Simulation summary

With B3LYP-D4/C-PCM, we obtain for the first intermediate in the aqueous cleavage of the Si-Si bond of Si(OH)3-Si(SiH3)2GeH3 (a cluster model of SiGe) by HF2⁻ (3 further explicit waters, etchant at 1 mol/L, associative path; at this point: adduct) a length of the Si–Si bond to the leaving group of 2.359 angstrom, a Si–F distance to the incoming group of 1.767 angstrom and a new bond–leaving group bond angle of 88 °.

Calculations on (001)-oriented polar orthorhombic Hf0.5Zr0.5O2 (space group Pca2_1) between short-circuited titanium-terminated TiN(111) electrodes (8 cation planes thick, ordered alloy, rock-salt TiN strained to fit the film, abrupt single-domain model, polarization counted from cubic fluorite, with Ta in place of the metal of the electrode's first plane at its top interface, at the top electrode) with LDA on r²SCAN+rVV10 geometries (remark: the same calculation in r2SCAN+rVV10 missed its lab check; includes any change in the interface's bonding) yield a ΔΦ_B for electrons (P away from electrode − P toward electrode) of -0.28 eV.